We ran r²SCAN on an O atom (neighbours Ga at 1.85 Å (which has 4 O), Zn at 1.87 Å (4 O), Zn at 1.95 Å (4 O); 3.83 Å from the defect) at an O vacancy with one H 4.1 Å away (charge -1; as H on metal; the missing O was bonded to 2 Ga and 1 Zn; the metals nearest to the vacant site are Zn at 1.3 Å, Ga at 1.4 Å, Ga at 2.5 Å, Ga at 3.3 Å and Ga at 3.7 Å) in a-GaZnO (Ga:Zn = 2:1) (remark: not checked against measurements; a learned potential made the glass; metals trap two of the electrons; includes a lasting rearrangement of the glass; without the cell's charged background, about 0.2 eV higher per unit of positive charge; with the core hole its sign may differ) and found that its O 1s XPS binding energy shift (initial-state approximation) referenced to the mean of all O sites in the defect-free film is -0.76 eV and its initial-state O 1s core-level binding energy shift relative to the same atom in the defect-free structure is -0.83 eV.

When an O atom (bonded to 4 Zn; 2.52 Å from the defect) at an O vacancy (charge 0; the missing O was bonded to 3 Zn; nearest metals Zn at 1.6 Å, Zn at 1.7 Å, Zn at 2.1 Å, Zn at 3.0 Å and Zn at 3.0 Å) in amorphous In-Ga-Zn-O (In:Ga:Zn = 1:1:4) is calculated with r²SCAN (remark: not checked against measurements; a learned potential made the glass; with the core hole its sign may differ), the O 1s XPS binding energy shift (initial-state approximation) referenced to the mean of all O sites in the defect-free film is 0.40 eV and the initial-state O 1s core-level binding energy shift relative to the same atom in the defect-free structure is 0.20 eV.

When an O atom (bonded to 3 Ga; 3.44 Å from the defect) at an O vacancy (charge 0; the missing O was bonded to 1 In and 2 Ga; nearest metals In at 1.7 Å, Ga at 1.8 Å, Ga at 2.8 Å, Ga at 3.1 Å and In at 3.3 Å) in a-InGaO (In:Ga = 1:2) is calculated with r²SCAN (remark: not checked against measurements; a learned potential made the glass; includes a lasting rearrangement of the glass; with the core hole its sign may differ), the O 1s XPS binding energy shift (initial-state approximation) referenced to the mean of all O sites in the defect-free film is 0.29 eV and the initial-state O 1s core-level binding energy shift relative to the same atom in the defect-free structure is 0.26 eV.

We ran r²SCAN on an O atom (bonded to 4 Zn; 3.53 Å from the defect) at an O vacancy (charge 0; the missing O was bonded to 1 Ga and 2 Zn; nearest metals Zn at 1.3 Å, Ga at 1.6 Å, Zn at 2.2 Å, Zn at 3.4 Å and Ga at 3.4 Å) in amorphous Ga-Zn oxide (Ga:Zn = 1:2) (remark: not checked against measurements; a learned potential made the glass; with the core hole its sign may differ) and found that its O 1s XPS binding energy shift (initial-state approximation) referenced to the mean of all O sites in the defect-free film is 0.02 eV and its initial-state O 1s core-level binding energy shift relative to the same atom in the defect-free structure is 0.03 eV.

When an O atom (bonded to 4 Zn; 3.96 Å from the defect) at an O vacancy (charge 0; the missing O was bonded to 1 Ga and 3 Zn; nearest metals Ga at 1.5 Å, Zn at 1.6 Å, Zn at 2.7 Å, Zn at 2.8 Å and Zn at 3.1 Å) in amorphous Ga-Zn oxide (Ga:Zn = 1:5) is calculated with r²SCAN (remark: not checked against measurements; a learned potential made the glass; with the core hole its sign may differ), the O 1s XPS binding energy shift (initial-state approximation) referenced to the mean of all O sites in the defect-free film is 0.04 eV and the initial-state O 1s core-level binding energy shift relative to the same atom in the defect-free structure is -0.07 eV.

When an O atom (bonded to 3 Ga; 2.56 Å from the defect) at interstitial H (charge -1; as a hydroxyl; nearest metals Zn at 2.5 Å, Ga at 2.6 Å, Ga at 2.6 Å, Zn at 2.7 Å and Zn at 2.9 Å) in a-GaZnO (Ga:Zn = 1:1) is calculated with r²SCAN (remark: not checked against measurements; a learned potential made the glass; metals trap two of the electrons; without the cell's charged background, about 0.2 eV higher per unit of positive charge; with the core hole its sign may differ), the O 1s XPS binding energy shift (initial-state approximation) referenced to the mean of all O sites in the defect-free film is 0.60 eV and the initial-state O 1s core-level binding energy shift relative to the same atom in the defect-free structure is -0.23 eV.

We ran r²SCAN on an O atom (bonded to 2 In and 1 Ga; 3.12 Å from the defect) at an O vacancy with one H 2.6 Å away (charge -1; as H on metal; the missing O was bonded to 3 In and 1 Zn; the metals nearest to the vacant site are In at 1.8 Å, Zn at 2.3 Å, In at 2.3 Å, In at 2.6 Å and Zn at 2.8 Å) in amorphous In-Ga-Zn-O (In:Ga:Zn = 2:1:3) (remark: not checked against measurements; a learned potential made the glass; it may ionize in a larger cell; metals trap two of the electrons, and in HSE06 such forms are almost never as stable as charge +1; without the cell's charged background, about 0.2 eV higher per unit of positive charge; with the core hole its sign may differ) and found that its O 1s XPS binding energy shift (initial-state approximation) referenced to the mean of all O sites in the defect-free film is -0.20 eV and its initial-state O 1s core-level binding energy shift relative to the same atom in the defect-free structure is -0.25 eV.

When an O atom (bonded to 2 In and 1 Zn; to 2 In and 2 Zn without the defect; 2.60 Å from the defect) at interstitial H (charge -1; as H on metal; nearest metals Zn at 1.6 Å, In at 2.0 Å, Zn at 2.4 Å, Zn at 2.6 Å and Zn at 3.2 Å) in amorphous In-Ga-Zn-O (In:Ga:Zn = 5:1:6) is calculated with r²SCAN (remark: not checked against measurements; a learned potential made the glass; usually not the lowest form at this charge; includes a lasting rearrangement of the glass; without the cell's charged background, about 0.2 eV higher per unit of positive charge; with the core hole its sign may differ), the O 1s XPS binding energy shift (initial-state approximation) referenced to the mean of all O sites in the defect-free film is -0.25 eV and the initial-state O 1s core-level binding energy shift relative to the same atom in the defect-free structure is 0.10 eV.

When an O atom (of a hydroxyl; neighbours Ga at 1.87 Å (which has 4 O), Zn at 1.94 Å (4 O); H at 1.002 Å; 1.0 Å from the defect) at interstitial H (charge -1; as a hydroxyl; nearest metals Ga at 2.3 Å, Zn at 2.4 Å, In at 3.0 Å, Ga at 3.1 Å and In at 3.1 Å) in amorphous In-Ga-Zn-O (In:Ga:Zn = 1:1:2) is calculated with r²SCAN (remark: not checked against measurements; a learned potential made the glass; it may ionize in a larger cell; metals trap two of the electrons, and in HSE06 such forms are almost never as stable as charge +1; without the cell's charged background, about 0.2 eV higher per unit of positive charge; with the core hole its sign may differ), the O 1s XPS binding energy shift (initial-state approximation) referenced to the mean of all O sites in the defect-free film is 0.40 eV and the initial-state O 1s core-level binding energy shift relative to the same atom in the defect-free structure is 0.67 eV.

When an O atom (neighbours Ga at 1.83 Å (which has 4 O), Ga at 1.86 Å (4 O), Ga at 1.93 Å (4 O); 2.45 Å from the defect) at interstitial H (charge -1; as H on metal; nearest metals Ga at 1.7 Å, Ga at 1.8 Å, Ga at 2.7 Å, Ga at 3.2 Å and Ga at 3.2 Å) in amorphous In-Ga oxide (In:Ga = 1:5) is calculated with r²SCAN (remark: not checked against measurements; a learned potential made the glass; usually not the lowest form at this charge; without the cell's charged background, about 0.2 eV higher per unit of positive charge; with the core hole its sign may differ), the O 1s XPS binding energy shift (initial-state approximation) referenced to the mean of all O sites in the defect-free film is 0.05 eV and the initial-state O 1s core-level binding energy shift relative to the same atom in the defect-free structure is -0.74 eV.

When an O atom (bonded to 2 In, 1 Ga and 1 Zn; 2.56 Å from the defect) at an O vacancy with one H 5.5 Å away (charge +1; as H on metal; the missing O was bonded to 1 In and 2 Ga; the metals nearest to the vacant site are Ga at 1.8 Å, Ga at 2.1 Å, In at 2.3 Å, Ga at 2.8 Å and Ga at 3.3 Å) in amorphous In-Ga-Zn-O (In:Ga:Zn = 2:3:1) is calculated with r²SCAN (remark: not checked against measurements; a learned potential made the glass; without the cell's charged background, about 0.2 eV higher per unit of positive charge; with the core hole its sign may differ), the O 1s XPS binding energy shift (initial-state approximation) referenced to the mean of all O sites in the defect-free film is -0.14 eV and the initial-state O 1s core-level binding energy shift relative to the same atom in the defect-free structure is -0.21 eV.

When an O atom (bonded to 3 In and 1 Zn; 3.19 Å from the defect) at an O vacancy holding two H (charge +2; as one H on metal and a hydroxyl; the missing O was bonded to 3 In; nearest metals In at 2.0 Å, In at 2.1 Å, In at 2.3 Å, Zn at 3.4 Å and In at 3.6 Å) in a-InZnO (In:Zn = 5:1) is calculated with r²SCAN (remark: not checked against measurements; a learned potential made the glass; without the cell's charged background, about 0.2 eV higher per unit of positive charge; with the core hole its sign may differ), the O 1s XPS binding energy shift (initial-state approximation) referenced to the mean of all O sites in the defect-free film is 0.64 eV and the initial-state O 1s core-level binding energy shift relative to the same atom in the defect-free structure is 0.34 eV.

We ran r²SCAN on an O atom (bonded to 2 In, 1 Ga and 1 Zn; 2.79 Å from the defect) at interstitial H (charge -1; as H on metal; nearest metals In at 1.8 Å, Zn at 2.0 Å, In at 2.6 Å, Ga at 3.0 Å and Ga at 3.2 Å) in amorphous In-Ga-Zn-O (In:Ga:Zn = 4:1:1) (remark: not checked against measurements; a learned potential made the glass; usually not the lowest form at this charge; without the cell's charged background, about 0.2 eV higher per unit of positive charge; with the core hole its sign may differ) and found that its O 1s XPS binding energy shift (initial-state approximation) referenced to the mean of all O sites in the defect-free film is 0.72 eV and its initial-state O 1s core-level binding energy shift relative to the same atom in the defect-free structure is -0.04 eV.

When an O atom (bonded to 4 In; 2.89 Å from the defect) at an O vacancy holding one H (charge +1; as H on metal; the missing O was bonded to 1 In and 2 Zn; nearest metals Zn at 1.9 Å, In at 1.9 Å, Zn at 2.4 Å, In at 3.4 Å and In at 3.5 Å) in a-InZnO (In:Zn = 2:1) is calculated with r²SCAN (remark: not checked against measurements; a learned potential made the glass; without the cell's charged background, about 0.2 eV higher per unit of positive charge; with the core hole its sign may differ), the O 1s XPS binding energy shift (initial-state approximation) referenced to the mean of all O sites in the defect-free film is 0.41 eV and the initial-state O 1s core-level binding energy shift relative to the same atom in the defect-free structure is 0.18 eV.

We ran r²SCAN on an O atom (bonded to 2 In and 1 Ga; 3.42 Å from the defect) at an O vacancy with one H 3.7 Å away (charge -1; as H on metal; the missing O was bonded to 1 In and 2 Zn; the metals nearest to the vacant site are In at 1.7 Å, Zn at 1.8 Å, Zn at 1.9 Å, Zn at 2.5 Å and Zn at 3.2 Å) in low-density a-InGaZnO4 (ρ = 5.24 g/cm³) (remark: not checked against measurements; a learned potential made the glass; metals trap two of the electrons, and in HSE06 such forms are almost never as stable as charge +1; without the cell's charged background, about 0.2 eV higher per unit of positive charge; with the core hole its sign may differ) and found that its O 1s XPS binding energy shift (initial-state approximation) referenced to the mean of all O sites in the defect-free film is -0.47 eV and its initial-state O 1s core-level binding energy shift relative to the same atom in the defect-free structure is -0.32 eV.

We ran r²SCAN on an O atom (bonded to 4 In; 3.03 Å from the defect) at an O vacancy holding one H (charge -1; as H on metal; the missing O was bonded to 4 In; nearest metals In at 1.9 Å, In at 2.2 Å, In at 2.4 Å, In at 2.4 Å and In at 3.4 Å) in non-crystalline In2O3 (remark: not checked against measurements; a learned potential made the glass; it may ionize in a larger cell; metals trap two of the electrons, and in HSE06 such forms are almost never as stable as charge +1; includes a lasting rearrangement of the glass; without the cell's charged background, about 0.2 eV higher per unit of positive charge; with the core hole its sign may differ) and found that its O 1s XPS binding energy shift (initial-state approximation) referenced to the mean of all O sites in the defect-free film is 0.31 eV and its initial-state O 1s core-level binding energy shift relative to the same atom in the defect-free structure is 0.04 eV.